Compound & Case & Functional & Remark & Result \\
\hline
t-Hf$_{0.5}$Zr$_{0.5}$O$_{2}$ (112) slab in vacuum (P42/nmc, 4 cation layers) & indexed with a = 3.6 Å, b = 3.6 Å, c = 5.2 Å, alternating Hf/Zr layers, no adsorbates & HSE06 on r2SCAN+rVV10 geometries & not checked against measurements; the film left that phase as it relaxed, and what it became depends on the search & excess energy per surface area (mean of both faces, relative to the crystal) 1.320 J/m²; energy relative to the bulk monoclinic (P21/c) phase 880.4 meV per cation; magnitude of the difference between its faces' vacuum levels 0.00 eV \\
free-standing (100) slab of polar orthorhombic (Pca21) HfO$_{2}$ with 2 cation layers & polar c direction, relaxed lateral lattice parameters, as-cut area basis, both faces bare & LDA on r2SCAN+rVV10 geometries & not checked against measurements; the film left that phase as it relaxed, and what it became depends on the search & excess energy per surface area (mean of both faces, relative to the crystal) 1.069 J/m²; energy relative to the bulk monoclinic (P21/c) phase 891.4 meV per cation; magnitude of the difference between its faces' vacuum levels 0.00 eV \\
free-standing (001) slab of polar orthorhombic (Pca21) ZrO$_{2}$ with 6 cation layers & [001] polar axis, two-sided HCl adsorption, 2 per side per 27 Å² cell, sides defined by the as-cut polarization & HSE06 on r2SCAN+rVV10 geometries & not checked against measurements; the film left that phase as it relaxed, and what it became depends on the search & excess energy per surface area (mean of both faces, relative to the crystal and free HCl at 0 K) -0.102 J/m²; energy relative to the bulk monoclinic (P21/c) phase and free HCl at 0 K 34.5 meV per cation \\